Simulation summary

Formula	Space group	Method	Bulk modulus [GPa]
triclinic MnSb3(PO4)6	P1	r2SCAN+U	72
monoclinic Zr4C3	C2/m	DFT (r2SCAN)	174
CaFe2O4-type BaDy2S4	-	r2SCAN+rVV10	67
TaNi2Pt	I-4m2	DFT (r2SCAN)	259
monoclinic Na4MgSi2Se6	C2	DFT (r2SCAN)	32
orthorhombic MgRuGa	Cmcm	DFT (r2SCAN)	75
orthorhombic Nd2NiB10	Pbam	DFT (r2SCAN)	192
triclinic C18H32N4O4	P-1	r2SCAN+rVV10	11
Y3PtAu2In3	P-62m	DFT (r2SCAN)	100
Sr3Si5	Cmcm	DFT (r2SCAN)	47
KFe(SO4)2·H2O	P21/m	r2SCAN+U	33
shandite-type Ni3In2S2	-	DFT (r2SCAN)	87